First-principles data

near-interface oxygen vacancy in a-HfO2/a-In3GaZn2O8, mixed Ga/In/Zn coordination (1/2/1), 6.4 Å inside a-In3GaZn2O8 from interface 1 by DFT-HSE06 (remark: one site in one model; one charge is only metastable; not converged with the cell's size; a lower structure may be missing; this method missed its lab check) -> defect level (+2/+1) above EV of a-In3GaZn2O8 3.74 eV, energy from the +2/+1 transition level up to the amorphous In3GaZn2O8 CBM -1.48 eV, defect level (+2/+1) above EV of a-HfO2 3.90 eV, energy from the +2/+1 transition level up to the amorphous HfO2 CBM 1.65 eV
near-interfacial V_O defect with one N atom added, a-Al2O3 on a-In3GaZn2O8, d_int = 0.4 Å (in a-Al2O3, from interface #2) by DFT-HSE06 (remark: one site in one model; a metastable level; includes a wider rearrangement of the stack; this method missed its lab check) -> defect level (+4/+3) above EV of a-In3GaZn2O8 1.96 eV, defect level (+3/+2) above EV of a-In3GaZn2O8 0.94 eV, defect level (+1/0) above EV of a-In3GaZn2O8 1.82 eV